With PBEsol, we obtain for MoHf (Pm-3m) (using the TiMo cell parameters) (remark: without LO-TO splitting) a top zone-centre optical mode of 226 1/cm.